DFT results

- tetragonal In1 La2 Zn7 (#115): r2SCAN unscreened plasma energy of free electrons 4.63 eV, least unscreened plasma energy over polarisations 3.91 eV, lowest plasmon 12.43 eV, plasmonic quality −ε1/ε2 at 633 nm 0.11, sunlight absorbed by an opaque piece 38 %, daylight through a 10 nm film 25 %
- tetragonal As4 Pa1 U1 (#99): r2SCAN mean Bader basin volume (Pa) 19.8 Å³, mean Bader basin volume (U) 20.1 Å³, mean Bader basin volume (As) 23.0 Å³
- monoclinic Ga1 La2 Sn1 (#11): r2SCAN mean Bader charge (La) 1.29 e, mean Bader charge (Ga) -1.19 e, mean Bader charge (Sn) -1.38 e
- orthorhombic Ca1 Zn5 (#63): r2SCAN formation energy -0.24 eV per atom; vs measured: Ca1 Zn5 (ξ, P6/mmm): formation enthalpy = -138.1 kJ/mol, or -0.2386 eV/atom
- trigonal Ga2 La1 Pt2 Zn1 (#164): r2SCAN wavelength (dip in reflectance) 450 nm, reflectance (dip in reflectance) 41 %
- monoclinic K3 La2 O6 Y1 (#12): HSE06 calculated least direct gap 5.31 eV, calculated band gap with spin-orbit coupling 5.23 eV
- Zr2Rh4Ir2B (I4/mmm): r2SCAN bulk modulus 256 GPa
- orthorhombic C1 Ge1 Sb1 Sc4 (#63): r2SCAN nearest neighbours (Sc–C) 2.20 Å, nearest neighbours (Sc–Ge) 2.87 Å, nearest neighbours (Sc–Sb) 2.90 Å
- tetragonal Ge1 La4 Se3 (#139): r2SCAN+rVV10 interband ε2 (0.5 eV) 10, interband ε2 (0.75 eV) 5.9, interband ε2 (1 eV) 3.1, interband ε2 (1.25 eV) 4.3, interband ε2 (1.5 eV) 5.8, interband ε2 (2 eV) 6.0
- Sr2MgAg3In4 (P-4m2): r2SCAN interband ε2 (0.5 eV) 73, interband ε2 (0.75 eV) 35, interband ε2 (1 eV) 20, interband ε2 (1.25 eV) 16, interband ε2 (1.5 eV) 19, interband ε2 (2 eV) 7.3
- monoclinic Ir1 Li1 O6 Sm2 (#14): HSE06 (remark: 4f moments left out) sizes of the largest moments within atomic spheres (Ir) 0.89 μB, sizes of the largest moments within atomic spheres (O) 0.18 μB
- tetragonal Ge4 Ni3 Pt1 Sr2 (#115): r2SCAN bulk modulus 96 GPa
- monoclinic Cu5 La4 Ni2 (#10): r2SCAN plasma frequency 3.28 eV, rms Fermi velocity 3.59 ×10⁵ m/s, resistivity times mean free path 17.4 ×10⁻¹⁶ Ω m², lowest plasma frequency 2.98 eV, highest plasma frequency 3.47 eV, resistivity times mean free path along best axis 15.9 ×10⁻¹⁶ Ω m²
- rhombohedral Ac2 K2 O7 Rh1 (#167): HSE06 calculated band gap 1.22 eV
- TaOs3Be8 (P3m1): r2SCAN formation energy -0.40 eV per atom
- pyrite-type RuSe₂: r2SCAN mean Bader basin volume (Ru) 15.4 Å³, mean Bader basin volume (Se) 18.9 Å³
- tetragonal Bi2 La1 Ni1 (#129): r2SCAN+rVV10 band centre from the Fermi level (filled shells, Bi 6s) -11.01 eV, electrons per atom (filled shells, Bi 6p) 3.4, band centre from the Fermi level (filled shells, Bi 6p) -2.74 eV
- monoclinic Ca6 Co2 Sn7 (#12): r2SCAN nearest neighbours (Co–Sn) 2.64 Å, nearest neighbours (Sn–Sn) 2.89 Å, nearest neighbours (Ca–Co) 3.19 Å, nearest neighbours (Ca–Sn) 3.24 Å
- trigonal Al4 Ga1 Zn7 (#164): r2SCAN unscreened plasma energy of free electrons 9.70 eV, least unscreened plasma energy over polarisations 9.29 eV, lowest plasmon 13.93 eV, plasmonic quality −ε1/ε2 at 633 nm 1.2, sunlight absorbed by an opaque piece 13 %, daylight through a 10 nm film 10 %
- rhombohedral Hf1 K4 Pu3 S8 (#166): r2SCAN+rVV10 magnetic moment 1.00 μB per atom
- orthorhombic O5 Ti2 Y1 (#59): r2SCAN+U states at the Fermi level 0.26 per eV per atom
- tetragonal Mg1 Pd1 Ru1 Sc1 (#99): r2SCAN colour CIELAB (L*) 78, colour CIELAB (a*) 5, colour CIELAB (b*) 9, colour CIELAB (C*) 11
- trigonal Br6 Cs1 Na1 Pa1 (#163): r2SCAN+rVV10 field gradient Vzz (Cs) -2.98 ×10²¹ V/m², field gradient's asymmetry (Cs) 0.00, quadrupole coupling size (Cs) 0.247 MHz, highest NQR line (Cs) 0.053 MHz, field gradient Vzz (Na) 0.038 ×10²¹ V/m², field gradient's asymmetry (Na) 0.00
- rhombohedral Nb1 Sc1 Zn17 (#160): r2SCAN nearest neighbours (Zn–Zn) 2.45 Å, nearest neighbours (Nb–Zn) 2.85 Å, nearest neighbours (Sc–Zn) 3.03 Å